Simulation summary

RbThS2F (P2_1/m, #11) was studied in r2SCAN+rVV10, where its distance to the next valence band equals 0.04 eV.
CaAl2TeO6 (C2/c, #15) was studied in r²SCAN, where its distance to the next valence band equals 0.00 eV.
Cs2NdNpO6 (Fm-3m) was studied in r²SCAN, where its distance to the next valence band equals 0.00 eV.
Fr2AsOF5 (I4mm) was studied in r²SCAN, where its distance to the next valence band equals 0.00 eV.
Within r²SCAN, CuGaOS (P2_1/c, #14) is found to have a distance to the next valence band of 0.00 eV.
Within r2SCAN+rVV10, K2PS5 (P-1, #2) is found to have a distance to the next valence band of 0.11 eV.
Within r2SCAN+rVV10, Cs3K3HgCl8 (R-3m, #166) is found to have a distance to the next valence band of 0.00 eV.
Li2CeBr6 (P-31m, #162) was studied in r2SCAN+rVV10, where its distance to the next valence band equals 0.00 eV.